First-principles data

Task: estimate the r2SCAN meta-GGA result for aluminum tantalum oxide (AlTaO<sub>4</sub>) (P2/c) (remark: without LO-TO splitting).
Answer: maximum zone-center phonon frequency (no LO-TO splitting) 863 cm⁻¹

Task: estimate the PET-OMat-S (machine-learned potential) result for intermetallic MgNbNi<sub>2</sub> (P4/mmm).
Answer: bulk modulus 116 GPa